DFT results

* single Cu adatom on the Pd(111) surface: PBEsol distance to the nearest Pd atom (at its lowest site) 2.45 Å, height above the clean surface's outermost atom (at its lowest site) 1.81 Å, Bader charge (at its lowest site) 0.24 e, magnitude of its Hirshfeld spin moment (at its lowest site) 0.00 μB, energy in the hcp hollow less that in the fcc hollow 0.050 eV
* a single Pd adatom on one layer of pseudomorphic Pd on W(110): r2SCAN+rVV10 (remark: the added element's arrangement is assumed) distance to the nearest Pd atom (at its lowest site) 2.59 Å, height above the clean surface's outermost atom (at its lowest site) 1.92 Å, Bader charge (at its lowest site) -0.16 e, magnitude of its Hirshfeld spin moment (at its lowest site) 0.00 μB